crystal & space group & case & theory & remark & result & lab value \\
\hline
CaAuCuGe$_{2}$(100) surface & I$\bar{4}$m2 & t$_{film}$ = 10.6 Å & DFT-LDA & doubtful: it includes the strain energy of another functional's geometry & surface energy per unit area 1.28 J/m^2 & - \\
Sr4Ru2CoNiSi4 & I-42m & - & PET-OMat-S (machine-learned potential) & - & ΔE$_{f}$ -0.53 eV/atom & - \\
FeCo$_{2}$Pt & P4/mmm & neutral Co$_{\mathrm{Pt}}$, 32-atom host supercell, chemical potentials taken from the elemental phases & DFT (PBEsol) & - & formation energy E$_{f}$ 0.60 eV & - \\
Rb$_{2}$CaSn$_{2}$Se$_{4}$(100) surface & C2/m & t$_{film}$ = 7.7 Å & HSE06 hybrid DFT & - & IP 4.90 eV & - \\
MgHfNi2Bi2 & I-42d & (110) surface, 4.4 Å film & optB88-vdW & - & E$_{vac}$ − E$_{CBM}$ 3.66 eV & - \\
ScTaO$_{4}$ & I4$_{1}$/a & - & DFT (PBEsol) & - & ΔE$_{f}$ -3.23 eV/atom & - \\
MgSiO$_{3}$ post-perovskite & - & - & DD-RSH-CAM & - & theoretical widest gap in the density of states around E$_{F}$ 8.922 eV; theoretical energy separation between the highest filled and lowest empty states 8.922 eV & MgSiO3 (enstatite, Pbca): band gap = 8.8 eV (300 K, normal-incidence specular reflectance) \\
In5P4Sb & I-4 & - & MACE-MPA-0 (machine-learned potential) & - & bulk modulus B$_{0}$ 62 GPa & - \\
Ca2InGaN2 & P4mm & Al substituting for Ga, 1 in 4 & HSE06 hybrid DFT & - & substitution energy -0.27 eV & - \\
FeCo$_{3}$N$_{4}$ & P$\bar{4}$3m & - & DFT-LDA & doubtful: the cell and its end members may not have kept one structure & mixing enthalpy with respect to F$\bar{4}$3m CoN and F$\bar{4}$3m FeN -15.34 meV atom⁻¹ & - \\
hexagonal K2AgCuTe2 & P-6m2, no. 187 & Sr incorporated on the K sublattice (SrK), 1-in-8 replacement & HSE06 hybrid DFT & - & theoretical widest gap in the density of states around E$_{F}$ 1.179 eV; theoretical energy separation between the highest filled and lowest empty states 0.000 eV & - \\
InSn$_{5}$ & - & film with its surfaces parallel to the (010) planes, ~14 Å thick ({110} of the parent tetragonal lattice), outermost Sn replaced by Si & AM05 & - & D(E) averaged from about 0.2 eV below to about 0.2 eV above E$_{F}$ 0.462 states/eV per atom & - \\
(110) triclinic Cs2ThH2S4 surface & P-1, no. 2 & film 13.1 angstroms in thickness & HSE06 hybrid DFT & - & theoretical electronic band gap 3.61 eV & - \\
In$_{4}$Ga$_{3}$P$_{2}$As$_{5}$ & R3m & neutral V$_{\mathrm{In}}$ (site 2 of 4), 42-atom host supercell, chemical potentials taken from the elemental phases & DFT-LDA & doubtful: it includes the strain energy of another functional's geometry & formation energy E$_{f}$ 3.14 eV & - \\
tetradymite-type Sb$_{2}$SeTe$_{2}$ & - & Bi$_{\mathrm{Se}}$, on 1 of 7 sublattice sites & PET-OMat-S (machine-learned potential) & doubtful: it includes the strain energy of another functional's geometry & substitution energy 1.57 eV & - \\
Hf2CuGe2 & C2/m & (100) surface, 8.9 Å film & r2SCAN meta-GGA & - & D(E) averaged from about 0.2 eV below to about 0.2 eV above E$_{F}$ 0.537 states/eV per atom & - \\
Hf$_{2}$Zn$_{2}$Ga & P4/mbm & - & BLYP & - & D(E) averaged from about 0.2 eV below to about 0.2 eV above E$_{F}$ 0.486 states/eV per atom & - \\
Al$_{5}$P$_{2}$AsSb$_{2}$ & Imm2 & neutral As$_{\mathrm{P}}$, cell size N$_{atoms}$ = 70 & HSE06 hybrid DFT & - & mean outward displacement of first-shell atoms from the defect site 0.067 Å; max. displacement of host atoms 0.075 Å & - \\
CsHgAlF6 & P312 & neutral F interstitial, 27-atom cell, from the pure elements & r2SCAN meta-GGA & - & formation energy E$_{f}$ 0.23 eV & - \\
scheelite HoVO$_{4}$ & - & - & HSE12s & - & net magnetization 0.67 μ_B/atom & - \\
luzonite AlGa3As4 & P-43m & - & PET-MAD-S 1.6 (machine-learned potential) & - & V/N 22.8 Å3/atom & - \\
FeSb2O6 & P42/mnm & (100) surface, 7.0 Å film & r2SCAN meta-GGA & doubtful & spin polarization around the Fermi energy -54.82 % & - \\
Ca$_{3}$Ag$_{2}$Zn & P4/mmm & - & HSE06 hybrid DFT & - & D(E) averaged from about 0.2 eV below to about 0.2 eV above E$_{F}$ 0.623 states/eV per atom & - \\
HfTiMo$_{2}$N$_{2}$ & Pm & neutral B$_{\mathrm{i}}$, cell size N$_{atoms}$ = 24 & SCAN & - & D(E) averaged from about 0.4 eV below to about 0.4 eV above E$_{F}$ 0.445 states/eV per atom & - \\
PdSnS & Pca2$_{1}$ & neutral Sn$_{\mathrm{i}}$, 24-atom host supercell, chemical potentials taken from the elemental phases & DFT (PBEsol) & - & formation energy E$_{f}$ 3.84 eV & - \\
CdSnGe$_{2}$O$_{6}$ & C2/c & - & HSE06 hybrid DFT & doubtful: it includes the strain energy of another functional's geometry & ΔE$_{f}$ -1.47 eV/atom & - \\
TiAu$_{2}$Zn$_{2}$(001) surface & Cmcm & t$_{film}$ = 4.3 Å & DFT (PBEsol) & - & D(E) averaged from about 0.2 eV below to about 0.2 eV above E$_{F}$ 0.745 states/eV per atom & - \\
2H-BaNiO3 & P63/mmc & Ta substituting for Ni, 1 in 6 & LDA+U & - & total magnetization of the cell 1 Bohr magnetons; max. atomic spin moment m$_{s}$ 0.902 Bohr magnetons & - \\
W$_{3}$Mo$_{4}$ & C2/m & - & EAM (force field) & - & lowest zone-center optical phonon frequency (negative if imaginary) 100.2 cm⁻¹ & - \\
Y$_{2}$ScRh$_{3}$ & P4/mmm & - & PET-MAD-S 1.6 (machine-learned potential) & - & arithmetic mean of the Voigt and Reuss shear moduli 39.79 GPa; Hill-averaged Young's modulus 106.6 GPa; elastic constant C$_{11}$ 158.7 GPa; elastic constant C$_{12}$ 76.28 GPa; elastic constant C$_{13}$ 90.80 GPa; elastic constant C$_{33}$ 165.6 GPa & - \\
Zn$_{3}$SiGe$_{2}$P$_{6}$ & C2 & - & r²SCAN-L & - & conduction-band effective mass 0.20 m₀ & - \\
TiGeO4 & Pmc21 & Cl substituting for O (next to 2 Ge and 1 Ti), 1 in 16 & vdW-DF2 & doubtful: it includes the strain energy of another functional's geometry & substitution energy 3.27 eV & - \\